α-cristobalite SiO2 (101) with silanol number αOH = 4.9 nm⁻² (single silanols), surface O atom (bonded to Si, and to Hf of the adsorbate; 0.4 Å below the adsorbate-free surface's top heavy atom) beside the adsorbed product of the step O-H* + Hf(NEtMe)4 → O-Hf(NEtMe)3* + HNEtMe, coverage 0.61 per nm² | PBEsol ΔSCF on r2SCAN+rVV10 geometries (remark: its lab check passed, but had no case like this; the product may have lower forms) | core-level O 1s binding energy (from the vacuum level of the adsorbate-free surface, calibrated to one measured line): 536.36 eV | core-level O 1s binding-energy shift (relative to the substrate's own line): -1.58 eV